First-principles data

According to r2SCAN+rVV10, an α-In₂Se₃-structured In₂S₃ single layer (at +2% biaxial strain, uniform polarization reversal at fixed lattice, starting with the fourfold metal below and sixfold above, s is the path length over all atoms) (remark: not checked against measurements) has an energy relative to the start at s = 2.17 Å of 30.8 meV per 5-atom cell and an energy relative to the start at s = 2.47 Å of 31.7 meV per 5-atom cell.